In2SeS (P1) / DFT-LDA (remark: doubtful: it includes the strain energy of another functional's geometry) / excess enthalpy over a mechanical mixture of C2/m InSe and C2/m InS 7.467 meV/atom